zirconium disilicide (Cmcm), antisite zirconium on the silicon sublattice, the 4c Si site whose nearest neighbor is Si at 2.60 Å / RPBE + dilute-defect thermodynamics (remark: not checked against measurements) / effective formation energy at low temperature (stoichiometric crystal): 4.47 eV
c-silicon, magnesium interstitial, charge +2, atom: Mg with 10 Si at 2.50 to 2.78 Å, part of the defect / r2SCAN ΔSCF (remark: such values missed their lab check, which had only other elements; one k-point can split like atoms by about 0.3 eV; the frozen core may make Mg's shifts 10 to 20% too large) / core-level Mg 2p binding-energy shift (relative to Mg on Si's site at charge -2): 4.08 eV / initial-state part of the Mg 2p shift (relative to Mg on Si's site at charge -2): 3.90 eV / final-state (screening) part of the Mg 2p shift (relative to Mg on Si's site at charge -2): 0.18 eV
Pt adatom on Pt2Si(101) (I4/mmm phase, Pt-terminated), ideal cut, lowest-energy termination / GGA-PBEsol (remark: the same calculation in r2SCAN missed its lab check on pure metals' adatoms; this ideal face wouldn't be stable in equilibrium) / migration barrier (along [010]): 0.40 eV / activation energy of diffusion, formation plus migration (along [010], stoichiometric crystal at 300 °C): 1.91 eV / migration barrier (across [010]): 0.54 eV / activation energy of diffusion, formation plus migration (across [010], stoichiometric crystal at 300 °C): 2.05 eV
a-In–Ga–Zn–O with cation ratio In:Ga:Zn = 3:1:1, O atom (neighbours Zn at 1.96 Å (which has 4 O), Zn at 2.06 Å (5 O), In at 2.08 Å (5 O), Zn at 2.14 Å (4 O)), defect-free, quenched sample 4, 1 eV broadening, energy scale calibrated to ZnO's measured peak / r2SCAN with a full core hole (remark: such values missed their lab check; a learned potential made the glass) / onset of the O K-edge absorption (where the cross-section reaches 0.25 Mb): 531.27 eV / centroid of the O K-edge absorption (over 528 to 548 eV): 538.52 eV / peak energy of the O K-edge absorption (1st of 4 peaks): 534.2 eV / peak energy of the O K-edge absorption (2nd of 4 peaks): 538.6 eV / peak energy of the O K-edge absorption (3rd of 4 peaks): 540.8 eV / peak energy of the O K-edge absorption (4th of 4 peaks): 544.9 eV
near-interface regular oxygen atom, a-SiO2 on a-InGaZnO4, 4.3 Å into the amorphous InGaZnO4 from interface 2, total charge +1, reaction: O-H → H on another O, sought towards the channel's middle / HISS + transition-state theory with a kT/h prefactor (remark: one path at one site in one model; not checked against measurements) / log10 of the zero-point-corrected forward rate per second (at 125 °C): 9.3 / log10 of the zero-point-corrected forward rate per second (at 400 °C): 11.0
amorphous indium-gallium oxide (1:1 In:Ga), Ga atom (bonded to 5 O; 2.72 Å from the defect) at an O vacancy holding two H (charge +2; as one H on metal and a hydroxyl; the missing O was bonded to 1 In and 2 Ga; nearest metals Ga at 1.6 Å, In at 2.1 Å, Ga at 2.7 Å, Ga at 3.0 Å and In at 3.2 Å) / LAK on r2SCAN geometries (remark: such values missed their lab check; a learned potential made the glass) / quadrupole coupling C_Q of ⁷¹Ga: -7.6 MHz
antipolar orthorhombic (Pbca) ZrO2 with Ge on 12.5% of the cation sites, with the dopants filling adjacent cation planes in turn, normal to the polar phase's c axis, stress-free, Zr28Ge4O64 cell / r2SCAN+rVV10 / effective coordination number of Ge: 5.5 / mean bond length of Ge: 1.917 Å / effective coordination number of Zr: 6.7 / mean bond length of Zr: 2.143 Å / effective coordination number of O: 3.2 / mean bond length of O: 2.103 Å
W (Im-3m), free-standing 1.11 nm thick (100) film, 7 atomic layers, 300 K, current along [011] / PBEsol + non-self-consistent spin-orbit coupling on rescaled r2SCAN geometries (remark: not checked against measurements; the relaxation wasn't fully converged; functionals differ widely on its moments) / ballistic conductance per width: 9.31 G₀/nm / ballistic conductance per cross-sectional area: 0.653 ×10¹⁵ S/m² / ratio to the bulk's ballistic conductance per area: 0.792 / ratio to the bulk's conductivity (at the same constant relaxation time): 0.341
copper (Fm-3m), pair of substitutional magnesium (replacing copper) and interstitial carbon atoms, 108-site supercell, 3.03 Å apart, sharing 3 host neighbours, C beside 6 Cu / r2SCAN meta-GGA / change in the relaxation volume on pairing: 0.3 Å³ / largest displacement of a host atom: 0.17 Å / Bader charge of Mg: 1.54 e / shortest Mg-Cu distance: 2.58 Å / displacement of Mg off the lattice site: 0.01 Å / Bader charge of C: -0.96 e
bixbyite In2O3 (Ia-3), interstitial F, charge -1, atom: F with 4 In at 2.23 to 2.44 Å and 6 O at 2.45 to 2.55 Å, part of the defect / PBEsol ΔSCF on r2SCAN geometries (remark: such values missed their lab check, which had only other elements) / core-level F 1s binding-energy shift (relative to F on O's site at charge +1): -1.96 eV
interstitial Ge atom in fluorinated silicate glass (SiOF) containing 7% F, charge +1, mean over cells / DD-PBE0 on r2SCAN geometries (remark: not checked against measurements; the glass is a bond-switching model) / barrier to migrate 10 Å from its lowest site: 0.75 eV
Ni(PF3)4(ads) on NiSi2(111) with Si termination / optB88-vdW//rev-vdW-DF2 (remark: the same calculation in rev-vdW-DF2 missed its lab check on binding energies) / harmonic free energy of adsorption at 10 Pa (200 °C): 0.69 eV / harmonic free energy of adsorption at 10 Pa (300 °C): 0.97 eV / harmonic free energy of adsorption at 10 Pa (400 °C): 1.24 eV
amorphous In-Ga-Zn oxide (In:Ga:Zn = 1:2:1), O atom (bonded to 1 In, 1 Ga and 2 Zn; 3.77 Å from the defect) at interstitial H (charge -1; as a hydroxyl; nearest metals Zn at 2.4 Å, Ga at 2.5 Å, Zn at 2.6 Å, Ga at 2.7 Å and Zn at 2.7 Å) / HSE06 on r2SCAN geometries (remark: such values missed their lab check; a learned potential made the glass; it may ionize in a larger cell; metals trap two of the electrons, and in HSE06 such forms are almost never as stable as charge +1) / quadrupole coupling C_Q of ¹⁷O: -2.25 MHz
polar orthorhombic (Pca21) Hf0.5Zr0.5O2 with Cr on 6.25% of the cation sites and compensating vacancies on 1.56% of the O sites, stress-free, one quasi-random Hf15Zr15Cr2O63 cell, uniform polarization reversal with the polar and spacer layers swapping roles / GGA-PBEsol (remark: not checked against measurements; another path to the same state is lower) / switching barrier: 88.6 meV per formula unit
perovskite SrTiO3 with 4 Hf for Ti in 8 formula units, one quasi-random cell, stress-free / GGA-PBEsol (remark: not checked against measurements) / energy relative to 0.5 perovskite SrTiO3 + 0.5 perovskite SrHfO3: 79.1 meV per formula unit
initially bare Ru(10-10), after adsorbing 8.7 O per nm², removal of one surface atom as RuO4(g), 0.92 nm² cell / rev-vdW-DF2//r2SCAN+rVV10 (remark: not checked against measurements; an upper bound; r2SCAN+rVV10's magnetism here may be an artefact) / removal energy (at the easiest site found, with any ligands taken from the surface): 8.58 eV
fcc rhodium(111) electrodes sandwiching roughly 10 Å of melt-quenched Ta3SiN2, the lowest in energy of 3 small samples, listed from the bottom up, close-packed rows parallel, the two leads aligned / RPBE (remark: the same calculation in r2SCAN missed its lab check; a learned potential made the glass) / rigid work of separation (at the weakest rigid cut): 2.88 J/m² / rigid work of separation (between the lower Rh and the Ta3SiN2): 4.20 J/m² / rigid work of separation (between the Ta3SiN2 and the upper Rh): 4.85 J/m²
a-In–Ga–Zn–O with cation ratio In:Ga:Zn = 4:2:3, In atom (bonded to 4 O; to 5 O without the defect; 3.84 Å from the defect) at an O vacancy holding one H (charge +1; as H on metal; the missing O was bonded to 1 In, 1 Ga and 2 Zn; nearest metals Ga at 1.7 Å, Zn at 2.1 Å, In at 2.5 Å, Zn at 2.8 Å and Zn at 3.5 Å) / r2SCAN meta-GGA (remark: such values missed their lab check, which had only other elements; a learned potential made the glass) / quadrupole coupling C_Q of ¹¹⁵In: 268 MHz / field-gradient asymmetry η: 0.70
a-In–Ga–Zn–O with cation ratio In:Ga:Zn = 1:3:2, Zn atom (bonded to 4 O at 1.92 to 2.01 Å), defect-free, quenched sample 4 / LAK on r2SCAN geometries (remark: such values missed their lab check; a learned potential made the glass) / quadrupole coupling C_Q of ⁶⁷Zn: 15.1 MHz
trinickel aluminide (Pm-3m), O at a vacancy trap on the Ni sublattice, O next to 4 Ni / r2SCAN meta-GGA (remark: run without spin, though r2SCAN would give the crystal moments; rough, from a coarse k-mesh) / relaxation volume: 1.6 Å³
sp²-bonded amorphous BN, one NH3 molecule, at one cell's lowest site, centred 2.03 Å from the nearest atom of the undisturbed glass, closest contact N to B 1.53 Å / rev-vdW-DF2 on r2SCAN+rVV10 geometries (remark: not checked against measurements; the glass is a bond-switching model; bonds of the glass change; for the intact gas, which may also react with the glass) / solution energy (from the free gas, negative if bound): -2.78 eV
bimolecular gas-phase abstraction step SiCl3 + MoOF4 → SiCl3F + MoOF3 / ωB97X-D3(BJ) / reaction entropy at 298 K and 1 bar: 25.1 J/(mol K) / zero-point contribution to the reaction enthalpy: -1.0 kJ/mol
clean Mo(110), Cl atom (bonded to Al) of intact adsorbed AlCl3, coverage 0.89 per nm² / r2SCAN on r2SCAN+rVV10 geometries (remark: at best metastable, as a reacted form is lower; a charge-transfer final state, so the main line may lie higher) / Bader charge of Cl (with the core hole, counting its charge): -0.05 e / adsorbate's gain of Bader electrons with the core hole (which overstates the charge transfer): 0.76
Al–O bond cleavage by HF in the aluminum silicate cluster model Al(OH)2(H2O)-OSi(OH)3 in aqueous solution, 3 further explicit waters, etchant at 1 mol/L, a path on which the metal first binds the new group / B3LYP-D4/C-PCM (remark: this method missed its lab check; the metal has fewer neighbors than in many solids, so may react far more easily than its film; the metal may hold too few waters; ωB97M-V's barriers on metals are below measured ones; forms with a further bridge, which can be much lower, were left out) / Gibbs energy rise at 25 °C (between the two points that set ωB97M-V's barrier): 54.5 kJ/mol